First-principles data

| Compound | Symmetry | System | Functional | Remark | Result | experiment |
|---|---|---|---|---|---|---|
| half-Heusler yttrium platinum antimonide | - | +2% (001) biaxial strain | r2SCAN+SOC | - | elastic strain energy 10.97 meV/atom; average in-plane normal stress (+ tensile, − compressive) 3.571 GPa | - |
| Li2CdSrH6 | P4/mmm | - | PET-OMat-S (machine-learned potential) | - | cell volume per atom 10 A^3/atom | - |
| AlScY6N8 | No. 10 | - | PET-MAD-S 1.6 (machine-learned potential) | - | lowest zone-center optical phonon frequency (negative if imaginary) -120.3 cm-1 | - |
| A15 V3Ge | - | - | DFT-PBE | - | formation energy per atom -0.3 eV per atom | formation enthalpy = -141.2 kJ/mol (cubic, 298 K) |
| MoLu2N2O2 | No. 187 | at a pressure of 2.5 GPa | HSEsol | - | computed energy gap 0.0 eV | - |
| cubic indium(III) nitride | - | - | GFN1-xTB (tight binding) | - | GH 30.82 GPa; VRH Young's modulus 81.63 GPa; C11 110.4 GPa; C12 60.99 GPa; C44 35.71 GPa; Poisson's ratio (Voigt–Reuss–Hill average) 0.324 | - |
| Si3H | No. 164 | +1% (0001) biaxial strain | DFT (LDA) | - | lowest zone-center optical phonon frequency (negative if imaginary) 78.96 cm-1 | - |
| K2SbNbO6 | No. 25 | - | MACE-MPA-0 (machine-learned potential) | - | cell volume per atom 13 A^3/atom | - |
| 4H-SiC | P63mc | -1% biaxial strain in the (0001) plane | GFN1-xTB (tight binding) | - | elastic strain energy 3.530 meV/atom; average in-plane normal stress (+ tensile, − compressive) -5.087 GPa | - |
| rocksalt sodium fluoride | - | at a pressure of 3 GPa | hybrid DFT (HSE06) | - | computed Eg (direct) 9.011 eV | NaF (Fm-3m) at ambient pressure: band gap = 11.0 eV |
| Ca2SbBr | No. 187 | - | DFT-PBEsol | - | computed Eg (direct) 1.350 eV | - |
| Zn2SeTe | P3m1 | - | revTPSS | - | hole effective mass (harmonic mean over directions) 0.254 m0 | - |
| VSSe | P-3m1 | - | MACE-MPA-0 (machine-learned potential) | doubtful: it includes the strain energy of another functional's geometry | formation energy per atom -0.7 eV per atom | - |
| Zr3NbO8 | No. 139 | at a pressure of 4.5 GPa | DFT (r2SCAN) | - | cell volume per atom 11 A^3/atom | - |
| ordered In0.5Al0.5N | No. 160 | - | PBE0@PBE | - | computed energy gap 2.4 eV | In0.5Al0.5N (alloy, wurtzite, P63mc): optical gap = 2.56 eV (film, sputtered on sapphire, degenerate n-type 10^20-10^21 cm-3, Burstein-Moss shifted) |
| tantalum phosphide | No. 187 | - | DFT-PBEsol | - | calculated density 11.35 g/cc; average distance from each atom to its closest neighbor 2.519 angstrom; cell parameter a 3.285 angstrom; lattice constant c 3.316 angstrom; mean distance between the tantalum site and the 6 closest atoms 2.519 angstrom | TaP (tetragonal, I41md): density = 11.15 g/cm³ (theoretical density) |
| InYTe2Cl2 | - | freestanding sheet, under an in-plane biaxial strain of +4.8% | hybrid DFT (HSE06) | doubtful | ionization potential (IP) 6.5 eV | - |
| AlNiNa2F7 weberite | - | - | SevenNet-0 (machine-learned potential) | without LO-TO splitting | highest phonon wavenumber at q = 0 (without LO–TO splitting) 566 cm-1 | - |
| TiZrSr2O6 | No. 25 | at a pressure of 6 GPa | WC | - | effective mass of electrons 1.14 m0 | - |
| Al3AsSb2 | No. 156 | - | DFT-PBE | - | calculated density 3.952 g/cc; average distance from each atom to its closest neighbor 2.589 angstrom; cell parameter a 4.291 angstrom; lattice constant c 10.52 angstrom; mean distance between the aluminum site and the 4 closest atoms 2.630 angstrom | - |
| InLiCl4 | No. 166 | - | PET-OMAD-S (machine-learned potential) | - | cell volume per atom 22 A^3/atom | - |
| NaCl-type tin arsenide | - | - | DFT (r2SCAN) | - | cell volume per atom 24 A^3/atom | - |
| Sb4GaVO10 | Cm | - | PET-OMat-S (machine-learned potential) | - | lowest zone-center optical phonon frequency (negative if imaginary) 41.56 cm-1 | - |
| K2GeO3 | C2/c | - | mBJ | doubtful | hole effective mass (harmonic mean over directions) 6.155 m0 | - |